Calculated properties

compound & space group & system & method & remark & highest optical phonon frequency at Γ [cm^-1] \\
\hline
ZnTi & P4/nmm, #129 & in the unit cell of TiAg & HISS & without LO-TO splitting & 222 \\